Calculated properties

## Se2S (P21), at 8 GPa
rev-vdW-DF2 results
average electron effective mass: 0.34 m0

## InGa5P6 (#25)
DFT (LDA) results
remark: doubtful
average electron effective mass: 0.19 m0

## Hf2NbVO8F2 (#8)
DFT (r2SCAN) results
remark: doubtful
average electron effective mass: 1.79 m0

## Zn6SnSSe6 (#160)
DFT-PBEsol results
remark: doubtful
average electron effective mass: 0.36 m0

## FrKLaAgCl6 (#216)
SCAN results
average electron effective mass: 0.50 m0

## WS2 (P-6m2), at 1.5 GPa
rVV10 results
average electron effective mass: 0.60 m0

## C4Cl3CoO4Si (#146)
r²SCAN+D3(BJ) results
average electron effective mass: 6.68 m0

## Ag4TeO4S (#198), at 20 GPa
DFT-PBEsol results
average electron effective mass: 0.35 m0

## Na8Mo2N4SO3 (P1)
DFT (r2SCAN) results
average electron effective mass: 1.06 m0

## SrWO4 (#13)
mBEEF results
remark: doubtful
average electron effective mass: 2.98 m0

## Tl3ClBr2 (P-3m1)
HSEsol+SOC results
remark: doubtful
average electron effective mass: 0.30 m0

## Li2O (#62), at 12 GPa
LAK results
average electron effective mass: 1.04 m0

## PbHg2ZnTe4 (R3m)
DFT (r2SCAN) results
average electron effective mass: 0.11 m0

## ZnBi2O6 (#58)
DFT-PBEsol results
remark: doubtful: the gap is so narrow that the bands may be inverted
average electron effective mass: 1.73 m0

## Mg2YBiO6 (#146)
DFT (r2SCAN) results
average electron effective mass: 0.54 m0

## C5OsSe5 (#15)
SCAN+rVV10 results
average electron effective mass: 1.93 m0